DFT results

Calculations on Ru_Al in ordered Ga0.125Al0.875N in Cm (chemically ordered alloy, 4b site, 4 N neighbors, mean bond length 1.89 Å) with r²SCAN (remark: this charge state isn't settled) yield a Q_Bader(Ru), q = -1 of 0.74 e.
Calculations on Ru_i in alpha-germanium telluride with r²SCAN+rVV10 yield a Q_Bader(Ru), q = +1 of -0.17 e, a Q_Bader(Ru), q = -1 of -0.31 e and a Q_Bader(Ru), q = -2 of -0.38 e.
With r²SCAN, we obtain for Ru_Al in rhombohedral perovskite lanthanum aluminate a Q_Bader(Ru), q = +3 of 2.20 e, a Q_Bader(Ru), q = +2 of 2.13 e, a Q_Bader(Ru), q = +1 of 1.85 e, a Q_Bader(Ru), q = 0 of 1.52 e and a Q_Bader(Ru), q = -1 of 1.17 e.
With r²SCAN, we obtain for Ru_Ti in rutile (titanium dioxide) a Q_Bader(Ru), q = -2 of 1.47 e.
Calculations on Ru_i in gallium antimonide-I with r²SCAN+rVV10 yield a Q_Bader(Ru), q = 0 of -0.15 e.
Calculations on interstitial Ru in C in Fd-3m with r²SCAN yield a Q_Bader(Ru), q = +2 of 0.83 e, a Q_Bader(Ru), q = +1 of 0.82 e and a Q_Bader(Ru), q = -1 of 0.71 e.
Calculations on Ru_i in zircon-type hafnium silicate with r²SCAN yield a Q_Bader(Ru), q = +4 of 1.74 e, a Q_Bader(Ru), q = +3 of 1.40 e, a Q_Bader(Ru), q = +2 of 1.02 e, a Q_Bader(Ru), q = +1 of 0.57 e, a Q_Bader(Ru), q = 0 of 0.01 e and a Q_Bader(Ru), q = -2 of -0.96 e.
With r²SCAN, we obtain for Ru_Zr in t-zirconia a Q_Bader(Ru), q = +4 of 2.28 e, a Q_Bader(Ru), q = +2 of 2.28 e, a Q_Bader(Ru), q = +1 of 2.19 e, a Q_Bader(Ru), q = -1 of 1.56 e and a Q_Bader(Ru), q = -4 of 0.38 e.